First-principles data

Calculations on MnAsSe4 [P-1] with HSEsol yield a net spin moment of 0.4 μB/atom.